ordered Ga0.5Al0.5N in P3m1, #156; GGA-PBEsol; ΔEf -1.07 eV per atom
YKO2 in R-3m, #166; r²SCAN; lowest optical phonon frequency at Γ (imaginary shown as negative) 109.3 cm⁻¹